Simulation summary

## amorphous InGaZnO4 (cooled at 270 K/ps), In atom (bonded to 5 O; 3.52 Å from the defect) at an O vacancy holding one H (charge -1; as H on metal; the missing O was bonded to 2 In and 2 Zn; nearest metals Zn at 1.9 Å, In at 2.0 Å, In at 2.5 Å, Zn at 2.8 Å and In at 3.5 Å)
HSE06 on r2SCAN geometries results
remark: such values missed their lab check, which had only other elements; a learned potential made the glass; metals trap two of the electrons, and in HSE06 such forms are almost never as stable as charge +1; includes a lasting rearrangement of the glass
quadrupole coupling C_Q of ¹¹⁵In: 207 MHz